According to ωB97M(2)//PBE0-D3(BJ), the gas-phase reaction [Li(NH2)]2 → 2 Li(NH2) (remark: not checked against measurements) has a dissociation enthalpy at 298 K of 254.6 kJ/mol.
At the CCSD(T)//PBE0-D3(BJ) level, the gas-phase reaction [B(NHMe)3]2 → 2 B(NHMe)3 (remark: not checked against measurements; the dimer is a loose pair) shows a dissociation enthalpy at 298 K of 17.3 kJ/mol.
According to ωB97M(2)//PBE0-D3(BJ), the gas-phase reaction [GaMe]2 → 2 GaMe has a dissociation enthalpy at 298 K of 25.1 kJ/mol.
At the ωB97M(2)//PBE0-D3(BJ) level, the gas-phase reaction [Ga(NEtMe)3]2 → 2 Ga(NEtMe)3 (remark: not checked against measurements) shows a dissociation enthalpy at 298 K of 172.7 kJ/mol.